DFT results

cubic SiC in F4̄3m, No. 216, Ta substituting for Si at an undissociated screw dislocation, Burgers vector 1/2⟨110⟩, line along ⟨110⟩, core structure: glide set, reconstructed with a double period, one defect per 12.3 Å of line by r2SCAN (remark: not checked against measurements) → charge transition level ε(+1/0) at the dislocation core, relative to the bulk VBM 1.59 eV
GaP in F-43m, interstitial Ni at the Ga core of the 90° Shockley partial, Burgers vector 1/6⟨112⟩, line along ⟨110⟩, glide plane (111), core structure: glide set, with the double-period reconstruction, one defect per 15.4 Å of line by HSE06 on r2SCAN geometries (remark: not checked against measurements; includes the potential of a charged line, which depends on the cell) → charge transition level ε(+2/+1) at the dislocation core, relative to the bulk VBM 0.83 eV, charge transition level ε(+1/0) at the dislocation core, relative to the bulk VBM 1.48 eV
cubic AlSb in F4̄3m, No. 216, Au_Al at the Sb core of the 90° Shockley partial dislocation, Burgers vector 1/6⟨112⟩, line along ⟨110⟩, glide plane (111), core structure: glide set, with the double-period reconstruction, one defect per 17.5 Å of line by r2SCAN (remark: not checked against measurements) → +1/0 charge-state transition energy in the bulk crystal, away from the dislocation, referenced to the bulk valence band edge 0.03 eV, 0/-1 charge-state transition energy in the bulk crystal, away from the dislocation, referenced to the bulk valence band edge 0.32 eV, -1/-2 charge-state transition energy in the bulk crystal, away from the dislocation, referenced to the bulk valence band edge 0.65 eV
cubic BP in F4̄3m, No. 216, interstitial copper at the 30° Shockley partial with an phosphorus core, Burgers vector 1/6⟨112⟩, line along ⟨110⟩, glide plane (111), core structure: glide set, with its core atoms paired along the line, one defect per 12.8 Å of line by HSE06 on r2SCAN geometries (remark: not checked against measurements; includes the potential of a charged line, which depends on the cell) → charge transition level ε(+1/-1) at the dislocation core, relative to the bulk VBM 0.78 eV